{"compound": "MgYCuP2", "space_group": "P3m1", "system": "(11-20) surface, 12.0 Å film", "method": "WC", "remark": "doubtful: it includes the strain energy of another functional's geometry", "surface energy [J/m2]": 1.24}
{"compound": "Nb₂Al₃ intermetallic", "space_group": "C2/m", "system": "(100) face, 10.4 Å thin film", "method": "DFT (PBEsol)", "surface energy [J/m2]": 1.96}
{"compound": "ScHf₂Zn₉ intermetallic", "space_group": "C2/m", "system": "(100) face, 4.2 Å thin film", "method": "r2SCAN meta-GGA", "surface energy [J/m2]": 1.55}
{"compound": "RuNi4Al5", "space_group": "P4/mmm", "system": "(110) surface, 6.2 Å film", "method": "r2SCAN meta-GGA", "surface energy [J/m2]": 1.86}
{"compound": "RhIn₂ intermetallic", "space_group": "Fm3̄m", "system": "(111) face, 10.9 Å thin film", "method": "r2SCAN+SOC", "surface energy [J/m2]": 0.91}
{"compound": "Ag₄Cu intermetallic", "space_group": "C2/m", "system": "(100) face, 9.4 Å thin film", "method": "BEEF-vdW", "remark": "doubtful: it includes the strain energy of another functional's geometry", "surface energy [J/m2]": 0.94}
{"compound": "Ti₂MoAu intermetallic", "space_group": "P4/mmm", "system": "(110) face, 6.8 Å thin film", "method": "mBEEF", "remark": "doubtful: it includes the strain energy of another functional's geometry", "surface energy [J/m2]": 1.98}
{"compound": "RuNi intermetallic", "space_group": "P3m1", "system": "(112̄0) face, 6.6 Å thin film", "method": "DFT (PBEsol)", "surface energy [J/m2]": 3.09}
{"compound": "half-Heusler TiRhSb(110) surface", "space_group": "F4̄3m", "system": "8.6 Å thin film", "method": "PET-MAD-S 1.6 (machine-learned potential)", "surface energy [J/m2]": 1.77}
{"compound": "CaNiAl intermetallic", "space_group": "Pbcm", "system": "(010) face, 11.2 Å thin film", "method": "DFT-LDA", "remark": "doubtful: it includes the strain energy of another functional's geometry", "surface energy [J/m2]": 1.63}
{"compound": "RuRh₂Ga₃ intermetallic", "space_group": "P4/mmm", "system": "(101) face, 8.5 Å thin film", "method": "r2SCAN+D3(BJ)", "surface energy [J/m2]": 2.62}
{"compound": "GeS₂ (germanium(IV) sulfide)", "space_group": "Fdd2", "system": "(010) face, 20.7 Å thin film", "method": "vdW-DF3-opt2", "remark": "doubtful: it includes the strain energy of another functional's geometry", "surface energy [J/m2]": 0.32}
{"compound": "CdS", "space_group": "P42/mnm", "system": "(100) surface, 10.6 Å film", "method": "Stillinger-Weber (force field)", "surface energy [J/m2]": 0.56}
{"compound": "Nb2WRuO8", "space_group": "Cmmm", "system": "(010) surface, 3.4 Å film", "method": "r2SCAN meta-GGA", "surface energy [J/m2]": 1.19}
{"compound": "CeGa₂ intermetallic", "space_group": "P6/mmm", "system": "(112̄0) face, 6.3 Å thin film", "method": "SevenNet-0 (machine-learned potential)", "surface energy [J/m2]": 0.98}
{"compound": "Co₄PtNi intermetallic", "space_group": "P6/mmm", "system": "(112̄0) face, 6.0 Å thin film", "method": "EAM (force field)", "surface energy [J/m2]": 2.11}